rev-vdW-DF2 run on SeTe7W4 (Pm, #6) finished: formation energy = -0.02 eV/atom
PET-MAD-S 1.6+D3(BJ) (machine-learned potential) run on AgAuK4P2 (C2/m, #12) finished: formation energy = -0.54 eV/atom
DFT-PBEsol run on Pt4Ru (Immm, #71) finished: formation energy = 0.00 eV/atom
MACE-MPA-0 (machine-learned potential) run on AuClCsI2 (I4/mmm, #139) finished: formation energy = -0.97 eV/atom
DFT-PBEsol run on Fe3Ni2 (I4/mmm, #139) (remark: doubtful: it includes the strain energy of another functional's geometry) finished: formation energy = -0.01 eV/atom
DFT-PBEsol run on Ga7AlSb3As5 (Pm) finished: formation energy = -0.23 eV/atom
DFT (LDA) run on Cd2S8SeTeZn8 (Pm, #6) (remark: doubtful: it includes the strain energy of another functional's geometry) finished: formation energy = -0.76 eV/atom
DFT (LDA) run on Sr2ZrTiO6 (I4/m) (remark: doubtful: it includes the strain energy of another functional's geometry) finished: formation energy = -3.64 eV/atom
DFT (LDA) run on Se4SnTi (P2/m, #10), 2D sheet, 1 layer thick (remark: doubtful: it includes the strain energy of another functional's geometry) finished: formation energy = -0.64 eV/atom
DFT-r2SCAN run on TiVSi4 (Amm2) finished: formation energy = -0.40 eV/atom
PBE+D3 run on Cu3InO2 (R-3m, #166) (remark: doubtful: it includes the strain energy of another functional's geometry) finished: formation energy = -0.38 eV/atom
DFT-r2SCAN run on As3Ga3In2N2 (C2, #5) finished: formation energy = -0.28 eV/atom